| formula | space group | theory | result | observed |
|---|---|---|---|---|
| calcium palladium rhodium oxide (CaPd3Rh4O12) | Im-3, No. 204 | r2SCAN | magnetization M 0.11 μB/atom | - |
| La2Au3Zn4Ge | P-4m2 | r2SCAN | La-5d N(E_F) per eV per La atom 1.37; La-4f N(E_F) per eV per La atom 0.15; Au-5d N(E_F) per eV per Au atom 0.075; Zn-3d N(E_F) per eV per Zn atom 0.011; Ge-4s N(E_F) per eV per Ge atom 0.035; Ge-4p N(E_F) per eV per Ge atom 0.33 | - |
| sodium chromium hafnium sulfide (NaCrHfS4) | P2/m, No. 10 | r2SCAN | cohesive energy with SOC 4.70 eV per atom | - |
| C13H28N2O13 | P1, No. 1 | r²SCAN+rVV10 | average QTAIM charge of C 0.70 e; average QTAIM charge of H 0.32 e; average QTAIM charge of O -1.20 e; average QTAIM charge of N -1.29 e | - |
| ZnO | P3m1 | r2SCAN | bulk modulus K 150 GPa | ZnO (zincite, P63mc): bulk modulus = 142.6 GPa (single crystal, 298 K, adiabatic, constant electric field) |
| chalcopyrite BeSiAs2 | - | r²SCAN + spin-orbit coupling | spin-orbit split-off energy 0.29 eV; energy separation of the spin-split valence bands 0.00 meV; conduction-band spin splitting 11 meV | - |
| thallium lead telluride (Tl2Pb2Te3) | C2/m, No. 12 | r²SCAN+rVV10 | number of electrons in occupied 5s states per Te atom 1.7; occupied Te 5s band centre relative to the VBM -10.64 eV; number of electrons in occupied 5p states per Te atom 4.4; occupied Te 5p band centre relative to the VBM -1.95 eV | - |
| intermetallic Mg2Ir2In | P4/mbm, No. 127 | r2SCAN | average QTAIM charge of Mg 1.60 e; average QTAIM charge of Ir -1.76 e; average QTAIM charge of In 0.32 e | - |
| La3PTe2 | C2/c, No. 15 | r²SCAN+rVV10 | number of electrons in occupied 5d states per La atom 2.1; number of electrons in occupied 4f states per La atom 0.2; centroid of the occupied La 4f PDOS (E_F = 0) -2.26 eV; number of electrons in occupied 3p states per P atom 3.8; centroid of the occupied P 3p PDOS (E_F = 0) -2.69 eV; number of electrons in occupied 5s states per Te atom 1.6 | - |
| intermetallic BaMg10Au2 | Fmmm, No. 69 | r2SCAN | stiffness coefficient c44 36.8 GPa; stiffness coefficient c55 21.4 GPa; stiffness coefficient c66 6.0 GPa | - |
| scandium nickel silicide (Sc3Ni2Si2) | Pbcm, No. 57 | r2SCAN | first-neighbor distance r(Ni–Si) 2.31 Å; first-neighbor distance r(Sc–Ni) 2.66 Å; first-neighbor distance r(Sc–Si) 2.74 Å | - |
| KCuBr2F | P21/m | r²SCAN+rVV10 | electron effective mass 5.70 m_0 | - |
| AlLaGe2O7 | P2_1/c, No. 14 | HSE06 | calculated bandgap energy 5.34 eV | - |
| nickel manganese oxide (NiMn2O6) | P-31m, No. 162 | r²SCAN+U | absolute value of eQV_zz/h at the manganese nucleus 13.6 MHz; highest nuclear quadrupole resonance frequency of manganese 4.07 MHz; EFG tensor eigenvalue V_zz for O -2.56 ×10²¹ V/m²; EFG asymmetry parameter η at the O site 0.59; absolute value of eQV_zz/h at the oxygen nucleus 1.58 MHz; highest nuclear quadrupole resonance frequency of oxygen 0.448 MHz | - |
| intermetallic Y3Ni4Zn2 | Amm2, No. 38 | r2SCAN | energy width ΔE of the hyperbolic window 0.00 eV; interband ε_2 averaged over 800–2500 nm 40 | - |
| cesium barium strontium bromide (Cs2BaSrBr6) | P2_1/c, No. 14 | r²SCAN+rVV10 | E_f -2.29 eV per atom | - |
| ytterbium nickel phosphide (YbNi2P2) | I4/mmm, No. 139 | r2SCAN | Yb-5d N(E_F) per eV per Yb atom 0.27; Yb-4f N(E_F) per eV per Yb atom 0.95; Ni-3d N(E_F) per eV per Ni atom 0.46; P-3p N(E_F) per eV per P atom 0.20 | - |
| CuKPO4 | Pbca, No. 61 | r²SCAN shifted to the HSE06 gap | refractive index n (λ → ∞) 1.64; ion-clamped dielectric constant 2.69; optical constant n at 589 nm 1.67; long-wavelength birefringence 0.074; birefringence value (Δn) at λ = 589 nm 0.096; reciprocal dispersive power 25 | - |
| C16H22Br6F2N2Sn | P-1 | r²SCAN+rVV10 | EFG tensor eigenvalue V_zz for N 1.60 ×10²¹ V/m²; EFG asymmetry parameter η at the N site 0.78; absolute value of eQV_zz/h at the nitrogen nucleus 0.793 MHz; highest nuclear quadrupole resonance frequency of nitrogen 0.750 MHz; EFG tensor eigenvalue V_zz for Sn 2.75 ×10²¹ V/m²; EFG asymmetry parameter η at the Sn site 0.23 | - |
| Cm(CO3)2 | Cc, No. 9 | HSE06 | calculated minimum direct energy gap 0.84 eV | - |
| silver protactinium vanadium sulfide (AgPaVS4) | Imma, No. 74 | r2SCAN | average Bader volume per Ag atom 21.0 Å^3; average Bader volume per Pa atom 18.9 Å^3; average Bader volume per V atom 10.8 Å^3; average Bader volume per S atom 25.4 Å^3 | - |
| calcium aluminum phosphide (Ca4AlP) | P2/c, No. 13 | r2SCAN | product of resistivity and electron mean free path along the least favourable axis 413 ×10⁻¹⁶ Ω m² | - |
| intermetallic Sc4Pt2CuAu | R-3m, No. 166 | r2SCAN | Fermi-level density of states g(E_F) in the presence of SOC 0.58 per eV per atom | - |
| niobium cobalt germanide (Nb2Co3Ge) | P6_3/mmc, No. 194 | r2SCAN | imaginary dielectric function ε_2 (interband only) at 3 eV 19; imaginary dielectric function ε_2 (interband only) at 5 eV 9.8 | - |